a parallel bilayer of H-MoTe2 in AbA BcB stacking, under a vertical pressure of 0.5 GPa, sites lettered from the bottom, anions in capitals by HSE06 on r²SCAN+rVV10 geometries (remark: not checked against measurements) → splitting of the top two valence bands at K 70 meV, mean electrostatic potential at the upper layer's atoms minus the lower's -57.6 mV
a parallel bilayer of WS2 in AbA BcB stacking, at -1% biaxial strain, sites lettered from the bottom, anions in capitals by rev-vdW-DF2 with spin-orbit coupling (remark: not checked against measurements) → splitting of the top two valence bands at K 65 meV, mean electrostatic potential at the upper layer's atoms minus the lower's -55.8 mV
a bilayer of MoSSe (Se-Mo-S from the bottom) on MoSSe (S-Mo-Se from the bottom) in AbA BcB stacking, sites lettered from the bottom, anions in capitals by HSE06 on r²SCAN+rVV10 geometries (remark: not checked against measurements) → splitting of the top two valence bands at K 41 meV, mean electrostatic potential at the upper layer's atoms minus the lower's -33.1 mV
a parallel bilayer of MoS2 in AbA BcB stacking, under a vertical pressure of 1 GPa, sites lettered from the bottom, anions in capitals by rev-vdW-DF2 with spin-orbit coupling (remark: not checked against measurements) → splitting of the top two valence bands at K 85 meV, mean electrostatic potential at the upper layer's atoms minus the lower's -75.3 mV